| formula | space group | case | method | remark | result |
|---|---|---|---|---|---|
| orthorhombic Cu2 Hg1 Se2 Sn1 Te2 | Fmm2, #42 | ε_[010] = +1%, uniaxial | r2SCAN | - | density of states within about 0.2 eV of the Fermi level 0.087 states/eV per atom; energy relative to the unstrained cell 0.473 meV/atom; uniaxial stress, positive in tension 0.534 GPa |
| rhombohedral Ag1 Cu1 O6 V2 | R3, #146 | - | r2SCAN+rVV10 | doubtful: it includes the strain energy of another functional's geometry | formation energy -1.90 eV per atom |
| rhombohedral Al2 B3 N5 | R3m, #160 | - | PET-OMat-S (machine-learned potential) | - | mean lattice thermal conductivity at 300 K 73.83 W/(m K); lattice thermal conductivity across the c axis at 300 K 86.58 W/(m K); mean lattice thermal conductivity at 300 K with a single isotope of each element 76.68 W/(m K) |
| CuAl2BiSe2 | I-4m2 | - | PET-OMAD-S (machine-learned potential) | - | bulk modulus 58 GPa |
| Mg2ScPd3 | P4/mmm | +3% uniaxial strain along [110] | PET-OMAD-S (machine-learned potential) | - | volume 16.4 Å³ per atom |
| cubic Ag1 Ba1 Bi1 Sr1 | F-43m, #216 | at 4 GPa | PBEsol | - | volume 30.1 Å³ per atom |
| tetragonal Au3 Ca1 Mg2 | P4/mmm, #123 | - | HSE06 | - | bulk modulus 71 GPa |
| rhombohedral Mo1 Ta4 | R-3m, #166 | - | PBEsol | - | lowest optical phonon at the zone centre (negative if imaginary) 127.3 cm⁻¹; resistivity from phonons at 300 K (in the basal plane) 16.29 μΩ cm; resistivity from phonons at 300 K (along c) 17.53 μΩ cm; electron-phonon coupling constant λ 0.726; electrons' mean free path at 300 K 4.393 nm |